DFT results

When an O atom (bonded to 1 In, 1 Ga and 2 Zn; to 1 In and 3 Zn without the defect; 2.91 Å from the defect) at an O vacancy with one H 2.1 Å away (charge -1; as H on metal; the missing O was bonded to 2 In, 1 Ga and 1 Zn; the metals nearest to the vacant site are In at 1.3 Å, In at 2.1 Å, Ga at 2.3 Å, Zn at 2.7 Å and Ga at 3.4 Å) in non-crystalline InGaZnO4 formed by cooling at 3 kelvin per picosecond is calculated with LAK on r2SCAN geometries (remark: such values missed their lab check; a learned potential made the glass; metals trap two of the electrons, and in HSE06 such forms are almost never as stable as charge +1), the quadrupole coupling C_Q of ¹⁷O is 2.40 MHz.
When an O atom (bonded to 1 In and 3 Zn at 1.92 to 2.32 Å) in amorphous In-Ga-Zn oxide (In:Ga:Zn = 5:1:3) (defect-free, quenched sample 5) is calculated with DFT (r2SCAN) (remark: such values missed their lab check; a learned potential made the glass), the quadrupole coupling C_Q of ¹⁷O is -0.55 MHz and the field-gradient asymmetry η is 0.80.
When an O atom (bonded to 2 In and 1 Ga; 3.32 Å from the defect) at an O vacancy holding one H (charge -1; as H on metal; the missing O was bonded to 1 In, 1 Ga and 2 Zn; nearest metals Ga at 1.8 Å, Zn at 2.1 Å, In at 2.4 Å, Zn at 2.7 Å and Ga at 3.2 Å) in amorphous oxide with a metal composition of In:Ga:Zn = 3:2:1 is calculated with DFT (r2SCAN) (remark: such values missed their lab check; a learned potential made the glass; it may ionize in a larger cell; metals trap two of the electrons, and in HSE06 such forms are almost never as stable as charge +1), the quadrupole coupling C_Q of ¹⁷O is 3.96 MHz and the field-gradient asymmetry η is 0.43.
When an O atom (of a hydroxyl; neighbours Ga at 1.89 Å (which has 5 O), In at 2.27 Å (5 O); H at 0.973 Å; 0.97 Å from the defect) at interstitial H (charge -1; as a hydroxyl; nearest metals Ga at 2.4 Å, Ga at 2.5 Å, In at 2.6 Å, In at 2.7 Å and Zn at 3.2 Å) in amorphous oxide with a metal composition of In:Ga:Zn = 3:1:2 is calculated with DFT (r2SCAN) (remark: such values missed their lab check; a learned potential made the glass; it may ionize in a larger cell; metals trap two of the electrons, and in HSE06 such forms are almost never as stable as charge +1), the quadrupole coupling C_Q of ¹⁷O is 6.95 MHz and the field-gradient asymmetry η is 0.73.
We ran HSE06 on r2SCAN geometries on an O atom (bonded to 4 In at 2.07 to 2.52 Å) in non-crystalline In-Zn oxide of metal composition In:Zn = 2:1 (non-defective cell, melt-quench realization 5) (remark: such values missed their lab check; a learned potential made the glass; the sign means little, as η is near 1) and found that its quadrupole coupling C_Q of ¹⁷O is -3.84 MHz.
We ran DFT (r2SCAN) on an O atom (bonded to 2 Ga and 1 Zn; 3.02 Å from the defect) at an O vacancy (charge 0; the missing O was bonded to 2 Ga and 2 Zn; nearest metals Ga at 1.5 Å, Zn at 1.6 Å, Zn at 2.3 Å, Ga at 2.7 Å and Ga at 3.5 Å) in amorphous oxide with a metal composition of In:Ga:Zn = 1:3:6 (remark: such values missed their lab check; a learned potential made the glass) and found that its quadrupole coupling C_Q of ¹⁷O is 5.58 MHz and its field-gradient asymmetry η is 0.65.
When an O atom (bonded to 2 In and 1 Zn; 2.44 Å from the defect) at interstitial H (charge -1; as a hydroxyl; nearest metals In at 2.4 Å, In at 2.7 Å, In at 2.7 Å, In at 3.0 Å and Ga at 3.2 Å) in amorphous oxide with a metal composition of In:Ga:Zn = 3:1:1 is calculated with HSE06 on r2SCAN geometries (remark: such values missed their lab check; a learned potential made the glass; the structure isn't a minimum in HSE06; it may ionize in a larger cell; metals trap two of the electrons, and in HSE06 such forms are almost never as stable as charge +1; the sign means little, as η is near 1), the quadrupole coupling C_Q of ¹⁷O is -5.36 MHz.
We ran HSE06 on r2SCAN geometries on an O atom (bonded to 1 In and 2 Ga at 1.85 to 2.20 Å) in amorphous In-Ga-Zn oxide (In:Ga:Zn = 2:1:1) (defect-free, quenched sample 8) (remark: such values missed their lab check; a learned potential made the glass) and found that its quadrupole coupling C_Q of ¹⁷O is 5.98 MHz.
When an O atom (bonded to 4 In; 2.34 Å from the defect) at interstitial H (charge -1; as H on metal; nearest metals In at 1.8 Å, In at 1.9 Å, In at 2.9 Å, In at 3.2 Å and In at 3.3 Å) in non-crystalline In-Ga oxide of metal composition In:Ga = 3:1 is calculated with LAK on r2SCAN geometries (remark: such values missed their lab check; a learned potential made the glass; usually not the lowest form at this charge), the quadrupole coupling C_Q of ¹⁷O is 3.35 MHz.
We ran LAK on r2SCAN geometries on an O atom (bonded to 3 Ga; 3.20 Å from the defect) at an O vacancy (charge +2; the missing O was bonded to 3 Ga; nearest metals Ga at 1.6 Å, Ga at 2.2 Å, Ga at 2.6 Å, Ga at 3.3 Å and Ga at 3.4 Å) in non-crystalline Ga-Zn oxide of metal composition Ga:Zn = 5:1 (remark: such values missed their lab check; a learned potential made the glass; includes a lasting rearrangement of the glass) and found that its quadrupole coupling C_Q of ¹⁷O is 4.15 MHz.
When an O atom (bonded to 1 In and 2 Ga; 2.61 Å from the defect) at an O vacancy holding one H (charge +1; as H on metal; the missing O was bonded to 1 In and 2 Ga; nearest metals Ga at 1.7 Å, Ga at 1.8 Å, In at 2.6 Å, Ga at 3.3 Å and In at 3.7 Å) in non-crystalline In-Ga oxide of metal composition In:Ga = 1:5 is calculated with DFT (r2SCAN) (remark: such values missed their lab check; a learned potential made the glass), the quadrupole coupling C_Q of ¹⁷O is 6.18 MHz and the field-gradient asymmetry η is 0.60.
We ran HSE06 on r2SCAN geometries on an O atom (bonded to 4 Zn; 3.40 Å from the defect) at an O vacancy (charge +2; the missing O was bonded to 4 Zn; nearest metals Zn at 1.9 Å, Zn at 2.1 Å, Zn at 2.4 Å, Zn at 2.9 Å and Zn at 2.9 Å) in non-crystalline In-Zn oxide of metal composition In:Zn = 1:3 (remark: such values missed their lab check; a learned potential made the glass) and found that its quadrupole coupling C_Q of ¹⁷O is 1.91 MHz.
When an O atom (bonded to 1 In, 1 Ga and 2 Zn; 3.81 Å from the defect) at an O vacancy (charge 0; the missing O was bonded to 1 Ga and 3 Zn; nearest metals Zn at 1.2 Å, Ga at 1.4 Å, Zn at 3.0 Å, Zn at 3.2 Å and Ga at 3.2 Å) in amorphous oxide with a metal composition of In:Ga:Zn = 1:3:2 is calculated with DFT (r2SCAN) (remark: such values missed their lab check; a learned potential made the glass; includes a lasting rearrangement of the glass), the quadrupole coupling C_Q of ¹⁷O is -1.82 MHz and the field-gradient asymmetry η is 0.66.
When an O atom (bonded to 3 In; 3.52 Å from the defect) at interstitial H (charge -1; as H on metal; nearest metals In at 1.8 Å, In at 2.6 Å, In at 2.9 Å, In at 3.0 Å and In at 3.1 Å) in amorphous In-Ga-Zn oxide (In:Ga:Zn = 10:1:1) is calculated with HSE06 on r2SCAN geometries (remark: such values missed their lab check; a learned potential made the glass; the structure isn't a minimum in HSE06; usually not the lowest form at this charge), the quadrupole coupling C_Q of ¹⁷O is 4.41 MHz.
We ran LAK on r2SCAN geometries on an O atom (bonded to 2 In and 2 Zn; 2.76 Å from the defect) at an O vacancy with two H 4.3 Å away (charge 0; as two H on metals; the missing O was bonded to 4 In; the metals nearest to the vacant site are In at 2.2 Å, In at 2.7 Å, In at 2.7 Å, In at 2.9 Å and Zn at 3.0 Å) in amorphous In-Zn oxide (In:Zn = 1:2) (remark: such values missed their lab check; a learned potential made the glass; includes a lasting rearrangement of the glass) and found that its quadrupole coupling C_Q of ¹⁷O is 1.65 MHz.
When an O atom (neighbours In at 2.07 Å (which has 5 O), In at 2.12 Å (6 O), In at 2.20 Å (5 O); 2.66 Å from the defect) at interstitial H (charge -1; as H on metal; nearest metals In at 1.8 Å, In at 2.0 Å, In at 2.9 Å, In at 3.1 Å and In at 3.1 Å) in In2O3 in the amorphous state is calculated with DFT (r2SCAN) (remark: such values missed their lab check; a learned potential made the glass; usually not the lowest form at this charge; includes a lasting rearrangement of the glass; the sign means little, as η is near 1), the quadrupole coupling C_Q of ¹⁷O is 2.93 MHz and the field-gradient asymmetry η is 0.95.
When an O atom (bonded to 4 In; 3.04 Å from the defect) at an O vacancy (charge 0; the missing O was bonded to 3 In; nearest metals In at 1.8 Å, In at 1.9 Å, In at 2.4 Å, Zn at 3.0 Å and In at 3.8 Å) in non-crystalline In-Zn oxide of metal composition In:Zn = 5:1 is calculated with HSE06 on r2SCAN geometries (remark: such values missed their lab check; a learned potential made the glass), the quadrupole coupling C_Q of ¹⁷O is -2.33 MHz.
When an O atom (bonded to 1 In and 3 Zn at 1.93 to 2.12 Å) in amorphous In-Ga-Zn oxide (In:Ga:Zn = 2:1:3) (defect-free, quenched sample 6) is calculated with DFT (r2SCAN) (remark: such values missed their lab check; a learned potential made the glass), the quadrupole coupling C_Q of ¹⁷O is 1.07 MHz and the field-gradient asymmetry η is 0.88.
We ran HSE06 on r2SCAN geometries on an O atom (bonded to 2 In and 1 Zn at 1.91 to 2.08 Å) in amorphous In-Ga-Zn oxide (In:Ga:Zn = 2:1:2) (defect-free, quenched sample 5) (remark: such values missed their lab check; a learned potential made the glass) and found that its quadrupole coupling C_Q of ¹⁷O is 5.09 MHz.
We ran HSE06 on r2SCAN geometries on an O atom (bonded to 3 In and 1 Ga; 3.12 Å from the defect) at an O vacancy holding one H (charge -1; as H on metal; the missing O was bonded to 1 In, 1 Ga and 1 Zn; nearest metals In at 1.8 Å, Zn at 2.1 Å, Ga at 2.3 Å, In at 3.2 Å and In at 3.3 Å) in amorphous oxide with a metal composition of In:Ga:Zn = 2:3:1 (remark: such values missed their lab check; a learned potential made the glass; it may ionize in a larger cell; metals trap two of the electrons, and in HSE06 such forms are almost never as stable as charge +1; includes a lasting rearrangement of the glass) and found that its quadrupole coupling C_Q of ¹⁷O is 2.78 MHz.
We ran LAK on r2SCAN geometries on an O atom (bonded to 1 In and 2 Ga; to 2 In and 1 Ga without the defect; 3.98 Å from the defect) at interstitial H (charge -1; as a hydroxyl; nearest metals Ga at 2.4 Å, In at 2.7 Å, In at 2.8 Å, Ga at 3.0 Å and Ga at 3.1 Å) in non-crystalline In-Ga oxide of metal composition In:Ga = 1:1 (remark: such values missed their lab check; a learned potential made the glass; it may ionize in a larger cell; metals trap two of the electrons, and in HSE06 such forms are almost never as stable as charge +1) and found that its quadrupole coupling C_Q of ¹⁷O is 4.26 MHz.
When an O atom (bonded to 3 Ga at 1.84 to 1.90 Å) in amorphous oxide with a metal composition of In:Ga:Zn = 1:4:1 (non-defective cell, melt-quench realization 8) is calculated with DFT (r2SCAN) (remark: such values missed their lab check; a learned potential made the glass), the quadrupole coupling C_Q of ¹⁷O is 6.25 MHz and the field-gradient asymmetry η is 0.17.
When an O atom (bonded to 3 Ga at 1.81 to 2.05 Å) in amorphous Ga-Zn oxide (Ga:Zn = 2:1) (defect-free, quenched sample 5) is calculated with HSE06 on r2SCAN geometries (remark: such values missed their lab check; a learned potential made the glass), the quadrupole coupling C_Q of ¹⁷O is 4.60 MHz.
We ran DFT (r2SCAN) on an O atom (bonded to 1 Ga and 3 Zn at 1.82 to 2.11 Å) in non-crystalline Ga-Zn oxide of metal composition Ga:Zn = 1:1 (non-defective cell, melt-quench realization 5) (remark: such values missed their lab check; a learned potential made the glass) and found that its quadrupole coupling C_Q of ¹⁷O is -2.58 MHz and its field-gradient asymmetry η is 0.69.
We ran HSE06 on r2SCAN geometries on an O atom (neighbours Ga at 1.86 Å (which has 4 O), Ga at 1.90 Å (5 O), Zn at 1.96 Å (4 O); 3.1 Å from the defect) at an O vacancy holding two H (charge 0; as two H on metals; the missing O was bonded to 4 Zn; nearest metals Zn at 1.6 Å, Zn at 1.8 Å, Zn at 2.3 Å, Zn at 2.6 Å and Zn at 3.4 Å) in amorphous Ga-Zn oxide (Ga:Zn = 1:2) (remark: such values missed their lab check; a learned potential made the glass) and found that its quadrupole coupling C_Q of ¹⁷O is 3.01 MHz and its field-gradient asymmetry η is 0.44.
We ran DFT (r2SCAN) on an O atom (bonded to 4 Zn; 2.52 Å from the defect) at an O vacancy (charge +2; the missing O was bonded to 1 Ga and 2 Zn; nearest metals Zn at 1.8 Å, Zn at 1.8 Å, Ga at 2.9 Å, Zn at 3.1 Å and Zn at 3.5 Å) in non-crystalline Ga-Zn oxide of metal composition Ga:Zn = 1:5 (remark: such values missed their lab check; a learned potential made the glass) and found that its quadrupole coupling C_Q of ¹⁷O is 4.10 MHz and its field-gradient asymmetry η is 0.52.
We ran LAK on r2SCAN geometries on an O atom (bonded to 2 In and 1 Ga; 3.83 Å from the defect) at an O vacancy holding one H (charge -1; as H on metal; the missing O was bonded to 1 In and 2 Ga; nearest metals Ga at 1.8 Å, Ga at 2.0 Å, In at 2.4 Å, Ga at 2.8 Å and In at 3.1 Å) in non-crystalline In-Ga oxide of metal composition In:Ga = 2:1 (remark: such values missed their lab check; a learned potential made the glass; it may ionize in a larger cell; metals trap two of the electrons, and in HSE06 such forms are almost never as stable as charge +1) and found that its quadrupole coupling C_Q of ¹⁷O is 5.53 MHz.
We ran HSE06 on r2SCAN geometries on an O atom (bonded to 2 Ga and 1 Zn; 3.62 Å from the defect) at an O vacancy holding one H (charge -1; as H on metal; the missing O was bonded to 1 In, 1 Ga and 1 Zn; nearest metals Ga at 1.6 Å, Zn at 1.7 Å, In at 2.5 Å, Zn at 3.2 Å and Ga at 3.2 Å) in amorphous oxide with a metal composition of In:Ga:Zn = 1:2:1 (remark: such values missed their lab check; a learned potential made the glass; metals trap two of the electrons, and in HSE06 such forms are almost never as stable as charge +1) and found that its quadrupole coupling C_Q of ¹⁷O is 5.78 MHz.
We ran DFT (r2SCAN) on an O atom (bonded to 1 In and 4 Zn; to 2 In and 2 Zn without the defect; 3.71 Å from the defect) at interstitial H (charge -1; as a hydroxyl; nearest metals Zn at 2.2 Å, Zn at 2.4 Å, In at 2.5 Å, Zn at 2.7 Å and In at 2.7 Å) in amorphous oxide with a metal composition of In:Ga:Zn = 5:1:6 (remark: such values missed their lab check; a learned potential made the glass; it may ionize in a larger cell; metals trap two of the electrons, and in HSE06 such forms are almost never as stable as charge +1) and found that its quadrupole coupling C_Q of ¹⁷O is 3.31 MHz and its field-gradient asymmetry η is 0.50.
When an O atom (bonded to 4 Zn at 1.90 to 2.07 Å) in amorphous oxide with a metal composition of In:Ga:Zn = 1:1:2 (non-defective cell, melt-quench realization 8) is calculated with HSE06 on r2SCAN geometries (remark: such values missed their lab check; a learned potential made the glass), the quadrupole coupling C_Q of ¹⁷O is 2.42 MHz.
When an O atom (bonded to 3 Ga at 1.85 to 1.91 Å) in non-crystalline In-Ga oxide of metal composition In:Ga = 1:2 (non-defective cell, melt-quench realization 7) is calculated with HSE06 on r2SCAN geometries (remark: such values missed their lab check; a learned potential made the glass), the quadrupole coupling C_Q of ¹⁷O is 5.78 MHz.
When an O atom (of a hydroxyl; neighbours Ga at 1.88 Å (which has 4 O), Ga at 1.88 Å (5 O); H at 1.015 Å; 1.01 Å from the defect) at interstitial H (charge -1; as a hydroxyl; nearest metals Ga at 2.4 Å, Ga at 2.4 Å, Ga at 2.5 Å, Ga at 3.0 Å and Ga at 3.2 Å) in Ga2O3 in the amorphous state is calculated with HSE06 on r2SCAN geometries (remark: such values missed their lab check; a learned potential made the glass; metals trap two of the electrons), the quadrupole coupling C_Q of ¹⁷O is 7.18 MHz and the field-gradient asymmetry η is 0.44.